Formula & Symmetry & Case & Theory & Remark & Orbital MR (B ⊥ I, Bλ = 100 T nm, three-axis average) [%] & Orbital MR (B ⊥ I, Bλ = 1000 T nm, three-axis average) [%] & Longitudinal orbital MR (three-axis average, field × mean free path = 100 T nm) [%] & Longitudinal orbital MR (three-axis average, field × mean free path = 1000 T nm) [%] \\
\hline
Td-IrTaTe4 & - & structure optimized with r2SCAN, axes chosen so that c > b > a & HSE06 + Boltzmann transport with a constant mean free path & not checked against measurements; without dispersion, so weakly bound layers or chains may lie too far apart; its Fermi surface is small, so slight doping could change this greatly; this method found a gap on its coarse mesh, which may be false & 12 & 230 & 6.8 & 32 \\
La3HfSb5 & P63/mcm & r2SCAN structure & LAK + Boltzmann transport with a constant mean free path & not checked against measurements; without dispersion, so weakly bound layers or chains may lie too far apart & 2.0 & 34 & 1.4 & 15 \\
CsCl-type InRh & Pm-3m & r2SCAN-relaxed structure & r2SCAN + Boltzmann transport with a constant mean free path & not checked against measurements; the lattice has imaginary phonons at 295 K in one or more functionals & 0.75 & 29 & 0.083 & 1.9 \\
PdCoP & P4/nmm & r2SCAN-relaxed structure & PBEsol + Boltzmann transport with a constant mean free path & not checked against measurements & 2.5 & 75 & 2.0 & 48 \\
Heusler ScPd2Sn & Fm-3m & r2SCAN structure & HSE06 + Boltzmann transport with a constant mean free path & not checked against measurements & 0.98 & 31 & 0.67 & 20 \\
Hf3Te2 & I4/mmm & r2SCAN-relaxed structure & PBEsol + Boltzmann transport with a constant mean free path & not checked against measurements; without dispersion, so weakly bound layers or chains may lie too far apart & 1.1 & 42 & 0.33 & 13 \\
β-CdAu & - & r2SCAN-relaxed structure & r2SCAN + Boltzmann transport with a constant mean free path & not checked against measurements; the lattice has imaginary phonons at 295 K in one or more functionals & 0.44 & 17 & 0.18 & 6.5 \\
CdAg2Mg & Fm-3m & r2SCAN-relaxed structure & r2SCAN+SOC + Boltzmann transport with a constant mean free path & not checked against measurements & 0.72 & 22 & 0.29 & 10 \\